Computed values

| Crystal | System | Method | Remark | net growth per cycle of iridium at a deposition temperature of 100 °C [atoms/nm²] | net growth per cycle of iridium at a deposition temperature of 200 °C [atoms/nm²] | net growth per cycle of iridium at a deposition temperature of 300 °C [atoms/nm²] |
|---|---|---|---|---|---|---|
| AB-type thermal ALD process for Ir on Ir(100) (A = Ir(butadiene)Cp, B = NH$_{3}$) | doses: 10 Pa for 2 s then 100 Pa for 10 s, with 5 s purges | a mean-field microkinetic model on rev-vdW-DF2 (worse than guessing on published processes) | this model missed its lab check; the model has no sink for the precursor's carbon, so any that stays limits growth; no growth of Ir, with solid C favoured; that may be false, as this functional puts deposition too far uphill | 0.00 | 0.00 | 0.0068 |